First-principles data

crystal, symmetry, system, theory, Seebeck coefficient at 600 K (doping 1e+18 per cm³) [μV/K], Seebeck coefficient at 600 K (doping 1e+19 per cm³) [μV/K], Seebeck coefficient at 600 K (doping 1e+20 per cm³) [μV/K], Seebeck coefficient at 600 K (doping 1e+21 per cm³) [μV/K]
hexagonal Bi3TeO9B, "P6_3, no. 173", hole carriers, HSE06 with spin–orbit coupling, 691, 493, 299, 129